Simulation summary

Crystal & Space group & Method & Remark & Excess enthalpy over a mechanical mixture of Pm In$_4$PAs$_3$ and Pm Al$_4$PAs$_3$ [meV per atom] \\
\hline
ordered Al$_{0.5}$In$_{0.5}$P$_{0.25}$As$_{0.75}$ & Pm & revPBE & doubtful: it includes the strain energy of another functional's geometry & 15.69 \\